Calculated properties

According to r²SCAN, Cr4Rh7Pt (space group P-1, triclinic) has an electric field gradient (EFG) V_zz at platinum nuclei of 4.19 ×10²¹ V/m² and a platinum electric field gradient (EFG) asymmetry parameter of 0.69.
At the r2SCAN+rVV10 level, Sr3Ir2Sb3 (space group Cmcm, orthorhombic) shows an electric field gradient (EFG) V_zz at iridium nuclei of 14.3 ×10²¹ V/m², an iridium electric field gradient (EFG) asymmetry parameter of 0.04, a modulus of the iridium nuclear quadrupole coupling e²Qq/h of 281 MHz and a highest NQR transition frequency for Ir of 141 MHz.
According to r²SCAN, Pd12PtSb3 (space group P4/mmm, tetragonal) has an electric field gradient (EFG) V_zz at platinum nuclei of -9.65 ×10²¹ V/m² and a platinum electric field gradient (EFG) asymmetry parameter of 0.00.
According to r2SCAN+U, Cd2AuPuO6 (space group C2/m) has an electric field gradient (EFG) V_zz at gold nuclei of 13.5 ×10²¹ V/m², a gold electric field gradient (EFG) asymmetry parameter of 0.33, a modulus of the gold nuclear quadrupole coupling e²Qq/h of 178 MHz and a highest NQR transition frequency for Au of 90.6 MHz.
According to r²SCAN, Cs2AgHgF6 (space group I4/mmm, tetragonal) has an electric field gradient (EFG) V_zz at mercury nuclei of -28.4 ×10²¹ V/m², a mercury electric field gradient (EFG) asymmetry parameter of 0.01, a modulus of the mercury nuclear quadrupole coupling e²Qq/h of 266 MHz and a highest NQR transition frequency for Hg of 133 MHz.
At the r²SCAN level, HgAl2O4 (space group I-4) shows an electric field gradient (EFG) V_zz at mercury nuclei of 22.9 ×10²¹ V/m², a mercury electric field gradient (EFG) asymmetry parameter of 0.00, a modulus of the mercury nuclear quadrupole coupling e²Qq/h of 214 MHz and a highest NQR transition frequency for Hg of 107 MHz.
At the r²SCAN level, CaPt2AlSi (space group I-4m2, tetragonal) shows an electric field gradient (EFG) V_zz at silicon nuclei of -0.92 ×10²¹ V/m².
According to r²SCAN, CeHg3 (space group P63/mmc) has an electric field gradient (EFG) V_zz at mercury nuclei of -13.2 ×10²¹ V/m², a mercury electric field gradient (EFG) asymmetry parameter of 0.95, a modulus of the mercury nuclear quadrupole coupling e²Qq/h of 124 MHz and a highest NQR transition frequency for Hg of 70.6 MHz.
At the r2SCAN+U+rVV10 level, CuAuF5 (space group C2/c, monoclinic) shows an electric field gradient (EFG) V_zz at gold nuclei of -26.6 ×10²¹ V/m² and a gold electric field gradient (EFG) asymmetry parameter of 0.29.
According to r²SCAN, BaPdAuGe2 (space group P4/nmm, tetragonal) has an electric field gradient (EFG) V_zz at palladium nuclei of -0.33 ×10²¹ V/m² and a palladium electric field gradient (EFG) asymmetry parameter of 0.00.
At the r²SCAN level, Pt2Cu3Zn (space group Cmmm, orthorhombic) shows an electric field gradient (EFG) V_zz at platinum nuclei of 4.27 ×10²¹ V/m² and a platinum electric field gradient (EFG) asymmetry parameter of 0.47.
At the r²SCAN level, ScHf2NiIr2Al3 (space group Amm2, orthorhombic) shows an electric field gradient (EFG) V_zz at hafnium nuclei of 17.7 ×10²¹ V/m² and a hafnium electric field gradient (EFG) asymmetry parameter of 0.23.
At the r²SCAN level, ScAuGa2 (space group Cmcm, orthorhombic) shows an electric field gradient (EFG) V_zz at gold nuclei of 9.14 ×10²¹ V/m² and a gold electric field gradient (EFG) asymmetry parameter of 0.58.
According to r²SCAN, Zr6Ru5Ir (space group Immm, orthorhombic) has an electric field gradient (EFG) V_zz at iridium nuclei of 1.66 ×10²¹ V/m², an iridium electric field gradient (EFG) asymmetry parameter of 0.20, a modulus of the iridium nuclear quadrupole coupling e²Qq/h of 32.7 MHz and a highest NQR transition frequency for Ir of 16.4 MHz.
At the r²SCAN level, Ti2IrPdGa2 (space group P-6m2) shows an electric field gradient (EFG) V_zz at iridium nuclei of 30.8 ×10²¹ V/m² and an iridium electric field gradient (EFG) asymmetry parameter of 0.00.
According to r²SCAN, La2Mg4IrAg (space group Amm2, orthorhombic) has an electric field gradient (EFG) V_zz at iridium nuclei of 30.4 ×10²¹ V/m², an iridium electric field gradient (EFG) asymmetry parameter of 0.72, a modulus of the iridium nuclear quadrupole coupling e²Qq/h of 600 MHz and a highest NQR transition frequency for Ir of 325 MHz.
According to r²SCAN, Ca2Pt2Ag (space group C2/c, monoclinic) has an electric field gradient (EFG) V_zz at platinum nuclei of -31.6 ×10²¹ V/m² and a platinum electric field gradient (EFG) asymmetry parameter of 0.92.
At the r²SCAN level, Fe6RhIr (space group P4/mmm, tetragonal) shows an electric field gradient (EFG) V_zz at iridium nuclei of 4.14 ×10²¹ V/m², an iridium electric field gradient (EFG) asymmetry parameter of 0.00, a modulus of the iridium nuclear quadrupole coupling e²Qq/h of 81.7 MHz and a highest NQR transition frequency for Ir of 40.9 MHz.
At the r²SCAN level, Ba3IrC4 (space group C2/m, monoclinic) shows an electric field gradient (EFG) V_zz at iridium nuclei of -77.7 ×10²¹ V/m², an iridium electric field gradient (EFG) asymmetry parameter of 0.09, a modulus of the iridium nuclear quadrupole coupling e²Qq/h of 1534 MHz and a highest NQR transition frequency for Ir of 768 MHz.
According to r²SCAN, Cu4Au (space group Immm) has an electric field gradient (EFG) V_zz at gold nuclei of -12.0 ×10²¹ V/m², a gold electric field gradient (EFG) asymmetry parameter of 0.99, a modulus of the gold nuclear quadrupole coupling e²Qq/h of 159 MHz and a highest NQR transition frequency for Au of 91.7 MHz.
At the r²SCAN level, TiIrIn (space group C2/m) shows an electric field gradient (EFG) V_zz at iridium nuclei of -30.6 ×10²¹ V/m² and an iridium electric field gradient (EFG) asymmetry parameter of 0.18.
At the r2SCAN+rVV10 level, BaPtAuBi2 (space group P21/m, monoclinic) shows an electric field gradient (EFG) V_zz at gold nuclei of -3.06 ×10²¹ V/m², a gold electric field gradient (EFG) asymmetry parameter of 0.58, a modulus of the gold nuclear quadrupole coupling e²Qq/h of 40.5 MHz and a highest NQR transition frequency for Au of 21.3 MHz.
At the r²SCAN level, BaIrZnIn2 (space group P4/mmm, tetragonal) shows an electric field gradient (EFG) V_zz at barium nuclei of 0.14 ×10²¹ V/m², a modulus of the barium nuclear quadrupole coupling e²Qq/h of 0.796 MHz, a highest NQR transition frequency for Ba of 0.398 MHz, an electric field gradient (EFG) V_zz at iridium nuclei of -3.93 ×10²¹ V/m² and an iridium electric field gradient (EFG) asymmetry parameter of 0.00.
According to r²SCAN, CrRh6Ir2 (space group C2/m) has an electric field gradient (EFG) V_zz at iridium nuclei of -1.97 ×10²¹ V/m² and an iridium electric field gradient (EFG) asymmetry parameter of 0.71.
At the r²SCAN level, Ta4Nb4Au (space group I4/mmm, tetragonal) shows an electric field gradient (EFG) V_zz at gold nuclei of 8.52 ×10²¹ V/m², a gold electric field gradient (EFG) asymmetry parameter of 0.00, a modulus of the gold nuclear quadrupole coupling e²Qq/h of 113 MHz and a highest NQR transition frequency for Au of 56.3 MHz.
At the r²SCAN level, La3Ir2In3 (space group P-62m, hexagonal) shows an electric field gradient (EFG) V_zz at iridium nuclei of 28.2 ×10²¹ V/m² and an iridium electric field gradient (EFG) asymmetry parameter of 0.00.
According to r²SCAN, Ti3NiIr2ZnAl2 (space group Amm2, orthorhombic) has an electric field gradient (EFG) V_zz at iridium nuclei of 17.8 ×10²¹ V/m² and an iridium electric field gradient (EFG) asymmetry parameter of 0.17.
At the r²SCAN level, ordered IrIn0.5Ga0.5 (space group P4/mmm, tetragonal) shows an electric field gradient (EFG) V_zz at iridium nuclei of 8.88 ×10²¹ V/m², an iridium electric field gradient (EFG) asymmetry parameter of 0.00, a modulus of the iridium nuclear quadrupole coupling e²Qq/h of 175 MHz and a highest NQR transition frequency for Ir of 87.6 MHz.
At the r²SCAN level, Sc2PtSb (space group Amm2, orthorhombic) shows an electric field gradient (EFG) V_zz at platinum nuclei of -4.34 ×10²¹ V/m² and a platinum electric field gradient (EFG) asymmetry parameter of 0.49.
At the r²SCAN level, Sc2TiPt2In3 (space group Amm2, orthorhombic) shows an electric field gradient (EFG) V_zz at platinum nuclei of 19.7 ×10²¹ V/m² and a platinum electric field gradient (EFG) asymmetry parameter of 0.05.
At the r²SCAN level, Pd3Au3Al2 (space group P-62m, hexagonal) shows an electric field gradient (EFG) V_zz at gold nuclei of -8.52 ×10²¹ V/m² and a gold electric field gradient (EFG) asymmetry parameter of 0.36.
At the r²SCAN level, Ag3AuIn2 (space group Cmmm, orthorhombic) shows an electric field gradient (EFG) V_zz at gold nuclei of -3.86 ×10²¹ V/m², a gold electric field gradient (EFG) asymmetry parameter of 0.42, a modulus of the gold nuclear quadrupole coupling e²Qq/h of 51.0 MHz and a highest NQR transition frequency for Au of 26.2 MHz.